Simulation summary

According to PBE, Ag1 Sn2 [No. 139] has a formation energy of 0.1 eV per atom.

At the PBE level, Hf2Nb4C5 [C2] shows a formation energy of -0.8 eV per atom.

At the PBE+D3(BJ) level, a sheet of TaNbO2S2 [Cm] (1 layer) shows a formation energy of -1.6 eV per atom.

At the PET-MAD-S 1.6 (machine-learned potential) level, ordered Hf₀.₂₅Zr₀.₇₅NbN₂ [No. 187] shows a formation energy of -1.7 eV per atom.

At the SevenNet-l3i5 (machine-learned potential) level, a sheet of Pt2TeS3 shows a formation energy of -0.3 eV per atom.

According to r2SCAN, ordered MgSn₀.₅Si₀.₅N₂ [No. 4] has a formation energy of -0.9 eV per atom.

At the PBEsol level, PtRu2GaAl2 [Cmmm] (remark: doubtful: it includes the strain energy of another functional's geometry) shows a formation energy of -0.7 eV per atom.

According to PBEsol+D3(BJ), ordered LuSe₀.₂₅S₀.₇₅ [No. 221] (remark: doubtful: it includes the strain energy of another functional's geometry) has a formation energy of -2.0 eV per atom.

At the SevenNet-0 (machine-learned potential) level, Hf3Ta9In10 [C2/m] shows a formation energy of 0.1 eV per atom.

At the PET-MAD-S 1.6 (machine-learned potential) level, Br1 Cl1 Mg1 Na4 Te2 [No. 107] shows a formation energy of -1.4 eV per atom.

According to RPBE, Li6ZnGa2 [C2/m] (remark: doubtful: it includes the strain energy of another functional's geometry) has a formation energy of -0.2 eV per atom.

According to PBEsol, ordered Sc₀.₅In₀.₅N [No. 141] has a formation energy of -0.9 eV per atom.